rev-vdW-DF2//r2SCAN+rVV10 gives the reaction O-H* + MoOCl4 → O-MoOCl3* + HCl on Cu2O(100) with a bridging OH density of 5.6 nm⁻², as a model of the native oxide on Cu (1.43 nm² cell) (remark: r2SCAN+rVV10 missed its lab check on barriers; a spin crossing wasn't calculated) a TS energy relative to separated reactants of -1.45 eV.
optB88-vdW//r2SCAN+rVV10 predicts that the reaction [C5H14NSi]* + Hf(NEtMe)4 → NEtMe* + [C5H14NSi]Hf(NEtMe)3* (Hf(NEtMe)4 = tetrakis(ethylmethylamido)hafnium) at a full inhibitor layer of (dimethylamino)trimethylsilane (bound by SiMe3(NMe2) → SiC5H14N* + ½ H2; 1.9 per nm²) on bare Ru(0001) surface (1.57 nm² cell) (remark: not checked against measurements; from a constrained structure, not a true saddle) has a TS energy relative to separated reactants of 1.89 eV and an activation energy Ea referenced to the adsorbed state of 2.77 eV.
PBE0-D3(BJ) on r2SCAN+rVV10 geometries predicts that the reaction Si-C + NH3 → Si-NH2 + H-C of one molecule with one Si-C bond in amorphous SiOC (9 at.% C, no H, modeled as Si42C10O64) (at one 1.94 Å bond picked for a low transition state, with the attacked Si bonded to 3 O and 1 C, and the leaving C to 4 Si at angles of 106°, 110° and 114° to the bond) (remark: barely checked against measurements; the glass is a bond-switching model; probably about 0.2 eV too low, to judge by coupled cluster on molecules) has an ETS (vs. free gas + empty glass) of 0.19 eV and an Ea (from the molecule's lowest state next to the bond) of 0.93 eV.
r2SCAN+rVV10 gives the reaction Hf(OtBu)4 → C16H35HfO4* + H* (by C-H scission; Hf(OtBu)4 = tetrakis(tert-butoxo)hafnium) at a full inhibitor layer of aniline (bound by aniline → C6H6N* + ½ H2; 5.4 per nm²) on bare Cu(111) surface (1.48 nm² cell) (remark: not checked against measurements; a surface atom is drawn up, over an unknown barrier; from a constrained structure, not a true saddle) a TS energy relative to separated reactants of 2.98 eV, an activation energy Ea referenced to the adsorbed state of 3.70 eV and a change in transition-state energy on inhibition, inhibited minus uninhibited, most favourable site on each surface of 3.32 eV.
r2SCAN+rVV10 gives the reaction Al-O + H2O → Al-OH + H-O of one molecule with one Al-O bond in glassy Al2O3 (at one 1.78 Å bond picked as typical, with the attacked Al bonded to 5 O, and the leaving O to 3 Al at angles of 129° and 136° to the bond) (remark: barely checked against measurements; a learned potential made the glass; other bonds change too; probably about 0.2 eV too low, to judge by coupled cluster on molecules; the search is unsure in glasses with a metal; the attacked bond doesn't fully break; a higher saddle may lie on the way) an ETS (vs. free gas + empty glass) of 1.57 eV.
r2SCAN+rVV10 gives the reaction WCl5 → WCl4* + Cl* on amorphous HfO2 with 6.7 OH per nm² (1.19 nm² cell) (remark: this method missed its lab check on barriers; a higher saddle may lie on the way; one patch of a glass that a learned potential made; other bonds change too) a TS energy relative to separated reactants of -2.67 eV.
optB88-vdW//r2SCAN+rVV10 predicts that the reaction OH* + Hacac → acac* + H2O (Hacac = acetylacetone (enol)) on amorphous MoO3 with 4.1 OH per nm² (a model of molybdenum's native oxide) (1.46 nm² cell) (remark: r2SCAN+rVV10 missed its lab check on barriers; one patch of a glass that a learned potential made) has a TS energy relative to separated reactants of -0.67 eV.
rev-vdW-DF2 on r2SCAN+rVV10 geometries gives the reaction Si-N + H2O → Si-OH + H-N of one molecule with one Si-N bond in amorphous SiBCN (hydrogen content 8 at.%, cell composition Si28B24N54C8H10) (mean over 3 typical bonds) (remark: barely checked against measurements; the glass is a bond-switching model; this glass's gap and easiest reactions may be those of defects; probably about 0.2 eV too low, to judge by coupled cluster on molecules; many such bonds gave no path; at some sites the attacked bond doesn't fully break) an ETS (vs. free gas + empty glass) of 1.89 eV.